compound; theory; remark; barrier height for holes going from the film to the substrate [eV]; barrier height for electrons going from the substrate to the film [eV]; lab value
P63/m Ba4Ta2O9(10-10) on C2/m Al2O3(100); r²SCAN+rVV10 with HSE06 band edges; -; 1.10; 0.0606; -
LaLuO₃ (100)/NaErS₂ (10-14) heterointerface; r²SCAN+rVV10 with HSE06 band edges; 4f levels left out; -1.37; 2.04; -
hexagonal MoTe₂ (0001)/K₂Se (111) heterointerface; r²SCAN+rVV10 with HSE06 band edges; -; -0.427; -2.18; -
RbLuS₂ (0001)/InSe (0001) [P6₃/mmc] heterointerface; r²SCAN+rVV10 with HSE06 band edges; -; 1.34; 3.45; -
GeS (001)/CdP₂ (100) heterointerface; r²SCAN+rVV10 with HSE06 band edges; -; 0.269; -0.160; -
CdZnTe₂ (112) [zincblende (110)]/hexagonal MoTe₂ (0001) heterointerface; r²SCAN+rVV10 with HSE06 band edges; -; -0.204; 0.117; -
CdTe (110)/cubic La₂O₃ (110) heterointerface; r²SCAN+rVV10 with HSE06 band edges; -; 0.890; -2.73; -
SrZnO₂ (001)/ZnO (0001)A heterointerface; r²SCAN+rVV10 with HSE06 band edges; -; 0.777; 2.11; -
PrOBr (001)/BaSnO₃ (100) heterointerface; r²SCAN+rVV10 with HSE06 band edges; 4f levels left out; -1.91; 0.883; -
F-43m InSb(110) on P-4m2 AlInAs2(112) [zincblende (110)]; r²SCAN+rVV10 with HSE06 band edges; -; 0.420; -0.890; -
GaSe (0001) [P6₃/mmc]/TlAgTe (001) heterointerface; r²SCAN+rVV10 with HSE06 band edges; -; -0.906; 0.00878; -
P63/mmc MoTe2(0001) on P-3m1 SnS2(0001), fit 2; r²SCAN+rVV10 with HSE06 band edges; -; 1.49; 0.412; -
AlF₃ (10-14)/SnO₂ (110) heterointerface, coincidence cell 3; r²SCAN+rVV10 with HSE06 band edges; -; -3.07; 4.82; -
hexagonal MoS₂ (0001)/CaSe (100) heterointerface; r²SCAN+rVV10 with HSE06 band edges; -; -0.475; -1.88; -
I-42d CuGaSe2(110) on R3c BiAlO3(11-20); r²SCAN+rVV10 with HSE06 band edges; -; 2.39; 0.0781; -
Sb₂S₃ (100)/BaCu₂O₂ (001) heterointerface; r²SCAN+rVV10 with HSE06 band edges; -; 0.0652; -0.734; -
ZrGeO₄ (112)/SnTe (110) heterointerface, coincidence cell 2; r²SCAN+rVV10 with HSE06 band edges; -; -3.73; 1.84; -
I-42m Zr3GeO8(001) on Fd-3m Ca2Ta2O7(100); r²SCAN+rVV10 with HSE06 band edges; -; -3.16; -1.15; -
RbHoSe₂ (0001)/CuInSe₂ (110) heterointerface; r²SCAN+rVV10 with HSE06 band edges; 4f levels left out; 1.06; 2.89; -
SrSb₂O₆ (10-12)/GeAsSe (001) heterointerface, coincidence cell 2; r²SCAN+rVV10 with HSE06 band edges; -; -2.17; 0.411; -
ZnIn₂Te₄ (100)/BP (100) heterointerface; r²SCAN+rVV10 with HSE06 band edges; -; 0.248; -0.256; -
InS (100)/BaSnO₃ (100) heterointerface; r²SCAN+rVV10 with HSE06 band edges; -; 1.38; 0.687; -
cubic GaN (110)/SiO₂ (101) [I-42d] heterointerface; r²SCAN+rVV10 with HSE06 band edges; -; 1.98; -2.84; the interface of GaN with SiO2: valence band offset 2.4 eV (GaN's edge is the higher, ALD film, XPS), conduction band offset 3.6 eV (SiO2's edge is the higher, MBE film, in situ XPS/UPS)
NiSi₃P₄ (102)/ferroelectric orthorhombic HfO₂ (110) heterointerface; r²SCAN+rVV10 with HSE06 band edges; -; 3.98; -1.15; -
InAs (110)/Si (110) heterointerface, coincidence cell 2; r²SCAN+rVV10 with HSE06 band edges; -; -0.328; -1.15; the interface of Si with InAs: valence band offset 0.15 eV (in size, (110) face, amorphous Si overlayer, photoemission)
ZnAs₂ (100)/Sr₂Ge (001) heterointerface; r²SCAN+rVV10 with HSE06 band edges; -; -0.443; -0.346; -
Mg₂Sn (110)/AlInP₂ (100) [zincblende (110)] heterointerface; r²SCAN+rVV10 with HSE06 band edges; -; 1.37; -0.773; -
rhombohedral Al₂O₃ (01-12)/BaI₂ (001) heterointerface, coincidence cell 2; r²SCAN+rVV10 with HSE06 band edges; -; -1.90; 2.40; -
TiO₂ (100) [P4₂/mnm]/hexagonal MoTe₂ (0001) heterointerface; r²SCAN+rVV10 with HSE06 band edges; -; -2.69; -0.525; -
P63/mmc InGaO3(11-20) on R-3m CuAlO2(01-12); r²SCAN+rVV10 with HSE06 band edges; -; -2.14; -2.34; -
orthorhombic CaSnO₃ (010)/ZnIn₂Se₄ (100) heterointerface; r²SCAN+rVV10 with HSE06 band edges; -; -1.64; 0.751; -
cubic C (100)/AgAlO₂ (11-20) heterointerface; r²SCAN+rVV10 with HSE06 band edges; -; 0.908; 3.34; -